Zr4NbHgCdTlB8 (P31m) by r2SCAN meta-GGA => cell volume per atom 13 Å³/atom
Ni2O3 (R-3) by r2SCAN meta-GGA => cell volume per atom 9 Å³/atom
LaB9 (P-3m1) by r²SCAN+rVV10 => cell volume per atom 11 Å³/atom
Sc4Nb4F27 (I4/mmm) by r2SCAN meta-GGA => cell volume per atom 15 Å³/atom
Bi2TiTeO8 (P-1) by r2SCAN meta-GGA => cell volume per atom 13 Å³/atom
BaSrCaH4Cl2 (P4/nmm) by r2SCAN meta-GGA => cell volume per atom 19 Å³/atom
BaMn2As2 (I4/mmm) by r²SCAN+rVV10 => cell volume per atom 23 Å³/atom
GeSi38BC39As (P1) by r2SCAN meta-GGA => cell volume per atom 10 Å³/atom
K4Tl2PbHg8CdS16 (F222) by r2SCAN meta-GGA => cell volume per atom 28 Å³/atom
Hg3ZnTeS3 (R3m) by r2SCAN meta-GGA => cell volume per atom 26 Å³/atom
Pd9As8 (Fm-3m) by r²SCAN+rVV10 => cell volume per atom 19 Å³/atom
BiAu3O6 (R3m) by r2SCAN meta-GGA => cell volume per atom 16 Å³/atom
MgNiO2 (I4/mmm) by HSE06 hybrid DFT => cell volume per atom 9 Å³/atom
NiPtSi (P-62m) by r2SCAN meta-GGA => cell volume per atom 13 Å³/atom
NiInO3 (R3) by r2SCAN meta-GGA => cell volume per atom 11 Å³/atom
LiCa3AlAs2Se2 (P21/c) by r²SCAN+rVV10 => cell volume per atom 23 Å³/atom
Y2CoRu (Fm-3m) by r2SCAN meta-GGA => cell volume per atom 20 Å³/atom
TiAs2O5 (P21) by HSE06 hybrid DFT => cell volume per atom 20 Å³/atom
Ta5C4N (R3m) by r2SCAN meta-GGA => cell volume per atom 11 Å³/atom
MgFeIr2 (P4/mmm) by r2SCAN meta-GGA => cell volume per atom 14 Å³/atom
Li2Sc2Hf5N8 (P-3m1) by r2SCAN meta-GGA => cell volume per atom 11 Å³/atom
Zr3PbB5 (P-3m1) by r2SCAN meta-GGA => cell volume per atom 13 Å³/atom
La3YO5Te (P3m1) by r2SCAN meta-GGA => cell volume per atom 19 Å³/atom
HfRu4Ge2 (P42/mnm) by r2SCAN meta-GGA => cell volume per atom 15 Å³/atom